Compound; Space group; System; Functional; Remark; Result
Rb2PdF3Cl; Amm2; -; HSE06; -; calculated band gap 3.72 eV
BaAuSeF; P4/nmm; -; HSE06; -; calculated smallest direct gap 1.337 eV
Hg5BeSe2Te4; P3m1; -; MACE-MPA-0 (machine-learned potential); -; "shear modulus (Hill average) 14.62 GPa; Young's modulus (Hill average) 39.01 GPa; elastic constant C11 59.81 GPa; elastic constant C12 29.23 GPa; elastic constant C13 24.62 GPa; elastic constant C33 76.65 GPa"
CdZn2In2O6; R3m; pressurized to 2.5 GPa; HSE06; without LO-TO splitting; highest zone-center phonon 690 cm-1
RuPt2NiAl4; Cmmm; -; PBEsol; -; elastic Debye temperature 379.6 K
TaTiFe4; F-43m; lattice fixed to that of HfTiFe4; AM05; -; calculated band gap 0.00 eV
BaNiBiO6; P312; -; WC; -; "density of states within about 0.2 eV of the Fermi level 0.911 states/eV per atom; spin polarisation near the Fermi level -80.53 %; largest spin moment on one atom 0.259 μB"
Cu7Si; Fm-3m; +1% uniaxial strain along [110]; PBEsol; without LO-TO splitting; highest zone-center phonon 288 cm-1